Simulation summary

We ran CCSD(T)//PBE0-D3(BJ) on the gas-phase reaction Ir(MeCp)(chd) + HF → IrF(chd) + MeCpH (chd: 1,3-cyclohexadiene) (remark: not checked against measurements; the saddle lies below the separated products; the barrier from the reactants' complex may be much higher) and found that its enthalpy of activation at 298 K (one step, relative to separated reactants) is 146.8 kJ mol⁻¹.